Computed values

Within AMSET without the carriers' screening of phonons (r2SCAN's bands fitted to HSE06's, with spin-orbit coupling), Cu2HgSiTe4 (space group I-42m) (temperature: 600, bands: hse06, carriers: electrons, doping: 19) is found to have a 1/τ_POP (electrons, pure crystal, 600 K) of 34.5 per ps and an AMSET thermopower at n = 10¹⁹ cm⁻³ and T = 600 K of -256 μV K⁻¹.

IrPtP3S (space group P21) was studied in r2SCAN meta-GGA, where its calculated density equals 9.19 g/cc, its energy above the lowest-energy combination of other phases equals 23 meV/atom and its energy of cohesion equals 5.14 eV per atom.

Within DFT (PBEsol), the (102) surface of Hf1 Nb2 Sn1 (space group P4₂/mmc) is found to have an E_vac − E_F of 4.14 eV.

Zn3Be2S5 (space group Cm) was studied in r2SCAN meta-GGA, where its volume per atom equals 17.4 Å³ per atom.

Experiment gives As2Te3 (phase not stated) a refractive index of 3.8 (film, wavelength 1-8 um). Within HSE06+D3, of the electrons alone, at long wavelengths, beta-As2Te3 (space group R-3m) is found to have an optical anisotropy Δn of 2.967 and a refraction index of 5.872.

Within r2SCAN meta-GGA, TiW3Re2 (space group P-3m1) is found to have a mean interband contribution to Im ε between 800 and 2500 nm of 57.4, a volume-normalized absorption cross-section of a small spherical particle in water, averaged over λ = 700–1350 nm of 3.7 μm² per μm³ and a volume-normalized absorption cross-section of a small spherical particle in water, averaged over λ = 400–700 nm of 10.2 μm² per μm³.

Within HSE06 hybrid DFT, Ge1 O8 Ti3 (space group C222) is found to have a volume per atom of 11.1 Å³ per atom.

Br5 Ca1 Na1 (space group Pnma) was studied in HSEsol (remark: without LO-TO splitting), where its highest Γ-point phonon frequency equals 234 cm⁻¹.